Q: What does MEAM (force field) give for Pd4Ni (I4/mmm) (+1% uniaxial strain along [110])?
A: The lowest Γ-point phonon frequency excluding acoustic modes (imaginary reported as negative) is 81.31 cm-1.

Task: estimate the MACE-MPA-0 (machine-learned potential) result for intermetallic MgCdZn (Imma).
Answer: lowest Γ-point phonon frequency excluding acoustic modes (imaginary reported as negative) -29.57 cm-1

Q: What does DFT (PBEsol) give for NbPd (P4/nmm)?
A: The lowest Γ-point phonon frequency excluding acoustic modes (imaginary reported as negative) is 135.9 cm-1.

Q: What does PET-OMAD-S (machine-learned potential) give for Ti4SiSn (C2/m)?
A: The lowest Γ-point phonon frequency excluding acoustic modes (imaginary reported as negative) is 137.3 cm-1.

Q: What does PET-MAD-S 1.6 (machine-learned potential) give for SrLa2S2F4 (I4/mmm) (-0.5% (001) biaxial strain)?
A: The lowest Γ-point phonon frequency excluding acoustic modes (imaginary reported as negative) is 68.98 cm-1.

Q: What does DFT (PBEsol) give for hexagonal ZrO?
A: The lowest Γ-point phonon frequency excluding acoustic modes (imaginary reported as negative) is 189.7 cm-1.

Q: What does PET-OMAD-S (machine-learned potential) give for La2Ru2GeSi (P4mm) (at 4 GPa)?
A: The lowest Γ-point phonon frequency excluding acoustic modes (imaginary reported as negative) is 84.62 cm-1.

Q: What does DFT (PBEsol) give for Tl6WO12 (R-3) (on the lattice of Sc6WO12)?
A: The lowest Γ-point phonon frequency excluding acoustic modes (imaginary reported as negative) is 70.00 cm-1.